Computed values

[MACE-MPA-0 (machine-learned potential)] cubic Zn8Au7Ag (space group #221): mixing energy relative to AgZn and AuZn in the Pm-3m structure = -2.325 meV per atom, Poisson's ratio (Voigt–Reuss–Hill average) = 0.436